With MACE-MPA-0 (machine-learned potential), we obtain for CeCoIrB2C (space group F222) an enthalpy of mixing ΔH_mix from the I4/mmm end members CeIr2B2C and CeCo2B2C of -30.41 meV/atom.